Calculated properties

| Compound | Space group | Theory | Remark | Electron effective mass [electron masses] |
|---|---|---|---|---|
| gold bromide (AuBr) | I41/amd, no. 141 | GLLB-SC | - | 0.81 |
| Mg3CaH4As4 | P2, no. 3 | r²SCAN | doubtful: it relaxed to a cell whose proportions differ from the given one's by over 8% | 0.27 |